{"formula": "K2CuAlP2", "sg": "No. 84", "case": "temperature: 300, doping: 20", "xc": "r2SCAN meta-GGA", "electron conductivity effective mass m*_c (n = 10²⁰ cm⁻³, T = 300 K) [mₑ]": 0.73, "Fermi surface complexity factor at 300 K for an electron concentration of 10²⁰ cm⁻³": 2.1, "maximum n-type power factor along the best axis at 300 K (τ = 10 fs) [μW/(cm K²)]": 13.0, "hole conductivity effective mass m*_c (p = 10²⁰ cm⁻³, T = 300 K) [mₑ]": 1.17, "complexity factor N_v*K* at a hole doping level of 10²⁰ cm⁻³ and T = 300 K": 2.1, "doping-optimized p-type power factor along the most favorable axis at 300 K for a 10 fs scattering time [μW/(cm K²)]": 24.8}
{"formula": "CsSn", "sg": "No. 15", "case": "temperature: 300, doping: 20", "xc": "r2SCAN meta-GGA", "electron conductivity effective mass m*_c (n = 10²⁰ cm⁻³, T = 300 K) [mₑ]": 0.63, "Fermi surface complexity factor at 300 K for an electron concentration of 10²⁰ cm⁻³": 3.4, "maximum n-type power factor along the best axis at 300 K (τ = 10 fs) [μW/(cm K²)]": 13.0, "hole conductivity effective mass m*_c (p = 10²⁰ cm⁻³, T = 300 K) [mₑ]": 3.02, "complexity factor N_v*K* at a hole doping level of 10²⁰ cm⁻³ and T = 300 K": 0.9, "doping-optimized p-type power factor along the most favorable axis at 300 K for a 10 fs scattering time [μW/(cm K²)]": 10.1}
{"formula": "Cs4Sn3Br12", "sg": "R-3m", "case": "temperature: 300, doping: 20", "xc": "r2SCAN with spin-orbit coupling", "electron conductivity effective mass m*_c (n = 10²⁰ cm⁻³, T = 300 K) [mₑ]": 0.61, "maximum n-type power factor at 300 K (τ = 10 fs) [μW/(cm K²)]": 7.6, "maximum n-type power factor along the best axis at 300 K (τ = 10 fs) [μW/(cm K²)]": 11.3, "hole conductivity effective mass m*_c (p = 10²⁰ cm⁻³, T = 300 K) [mₑ]": 0.76, "maximum p-type power factor at 300 K (τ = 10 fs) [μW/(cm K²)]": 19.8, "doping-optimized p-type power factor along the most favorable axis at 300 K for a 10 fs scattering time [μW/(cm K²)]": 21.4}
{"formula": "TlAgSe", "sg": "No. 129", "case": "temperature: 300, doping: 20", "xc": "r2SCAN with spin-orbit coupling", "electron conductivity effective mass m*_c (n = 10²⁰ cm⁻³, T = 300 K) [mₑ]": 0.20, "maximum n-type power factor at 300 K (τ = 10 fs) [μW/(cm K²)]": 8.0, "maximum n-type power factor along the best axis at 300 K (τ = 10 fs) [μW/(cm K²)]": 9.0, "hole conductivity effective mass m*_c (p = 10²⁰ cm⁻³, T = 300 K) [mₑ]": 0.56, "maximum p-type power factor at 300 K (τ = 10 fs) [μW/(cm K²)]": 40.7, "doping-optimized p-type power factor along the most favorable axis at 300 K for a 10 fs scattering time [μW/(cm K²)]": 56.0}